Computed values

With HSE06 on r²SCAN geometries, we obtain for an O atom (bonded to 3 Ga; 2.21 Å from the defect) at an O vacancy holding one H (charge -1; as H on metal; the missing O was bonded to 1 In, 1 Ga and 2 Zn; nearest metals Ga at 1.2 Å, Ga at 1.7 Å, Ga at 2.8 Å, Zn at 3.0 Å and In at 3.3 Å) in InGaZnO4 (amorphous, quench rate = 3 K/ps) (remark: such values missed their lab check; a learned potential made the glass; it may ionize in a larger cell; metals trap two of the electrons, and in HSE06 such forms are almost never as stable as charge +1) a ¹⁷O quadrupole coupling C_Q (eQV_zz/h) of 6.02 MHz.